compound; symmetry; system; theory; remark; result
Ag1 F7 V1; P21/m; -; r2SCAN+U; -; "highest magnetic moment on any atom 0.12 μ_B; magnetic polarization J 0.01 T; spin polarization ratio at the Fermi energy (absolute value) 52 %; energy of the lowest non-ferromagnetic order relative to the ferromagnetic state 4 meV per magnetic atom"
F2 K1 O1 Tl1; P4/mmm; -; r2SCAN; -; V/N 17.1 Å³ per atom
Sb2 Sr1 Zn2; P-3m1; -; r2SCAN+rVV10; -; "modulus of elasticity in shear 17 GPa; Young modulus 47 GPa"
CsBa2LaS4; Cmmm; -; r2SCAN+rVV10; -; "density 4.33 g/cm³; decomposition energy ΔE_d (compound minus competing phases) 15 meV/atom; cohesive energy of the solid 5.03 eV atom⁻¹"
O12 S3 Tc1 V1; R3; -; r2SCAN; -; V/N 13.2 Å³ per atom
F13 Hf2 Na5; C2/m; -; r2SCAN; -; formation enthalpy -3.61 eV atom⁻¹
Cd1 Rb1 Sb1; P-6m2; -; Slack's formula on r2SCAN+rVV10's elastic constants; -; Slack-model lattice thermal conductivity κ_L at 300 K 4.5 W/(m·K)
B6 Os1 Re1; Imm2; -; PBE; -; "density 10.86 g/cm³; decomposition energy ΔE_d (compound minus competing phases) 82 meV/atom; cohesive energy of the solid 6.90 eV atom⁻¹; Fermi-level density of states 0.25 per eV per atom"
Sm2Mn3O8; C2/m; -; r2SCAN+U; 4f levels left out; calculated band gap E_g 0.44 eV
Cs1 Mg4 Sb3; P4/mmm; -; PBE; -; "density 3.76 g/cm³; decomposition energy ΔE_d (compound minus competing phases) -47 meV/atom; cohesive energy of the solid 2.36 eV atom⁻¹"
PbBiCuFe2S6; Cm; transition: Néel; r2SCAN fit to orders; -; "Néel temperature in the mean-field approximation from a fit to the energies of magnetic configurations 1685 K; paramagnetic Curie temperature θ_p by total-energy mapping of magnetic orders -1605 K; spin-wave bandwidth (total-energy mapping method) 194 meV; magnon speed from a fit to the energies of magnetic configurations 73.8 km s⁻¹"
C3 Ta1 U2; R-3m; -; r2SCAN; -; magnetic moment per atom 0.00 μB/atom